We ran DFT (r2SCAN) on a neutral O vacancy in cuprite cuprous oxide (at the O-rich extreme) and found that its unrelaxed formation energy is 4.07 eV and its change of net moment is 0.0 μB.

We ran r²SCAN+rVV10 with HSE06 band edges on a C substitutional on P in NaP15 [P-1, no. 2] (most favourable growth environment for this defect, position 2i, (x, y, z) = (0.02, 0.44, 0.34)) and found that its formation energy with Fermi level in mid gap is 1.86 eV.

When AuSe4Sn [C2/m, no. 12] is calculated with r²SCAN+rVV10, the layer thickness between outermost nuclei is 3.08 Å, the layer spacing in the crystal is 5.30 Å and the shortest contact between layers is 2.98 Å.

When the (20-1) surface of Ca2FeN2 [C2/m] (ending in Ca over CaN2) is calculated with DFT (r2SCAN), the empty surface states below conduction bottom is 0.15 eV and the tensile surface stress averaged over directions is 1.3 N/m.

We ran DFT (r2SCAN) on a dilute W solute in Y3Rh2Si3 [Cmcm] (remark: it replaces Rh) and found that its heat of solution at saturation is 0.79 eV and its change of volume is 4.8 Å³ per solute atom.

We ran DFT (r2SCAN) on an isolated Te solute atom in WC-type molybdenum mononitride (remark: it replaces Mo; with a chemical potential of 0.0 eV for the replaced atom) and found that its heat of solution from its element is 5.63 eV.

When an isolated Au solute atom in palladium ditelluride [P-3m1, no. 164] is calculated with r²SCAN+rVV10 (remark: it replaces Pd; with a chemical potential of -1.05 eV for the replaced atom), the heat of solution from its element is -0.08 eV.

When the (101) surface of NaPrTiO4 [P4/nmm] (ending in O over Pr, from the bulk band edges) is calculated with hybrid DFT (HSE06) (remark: 4f levels left out), the ionization energy is 5.9 eV.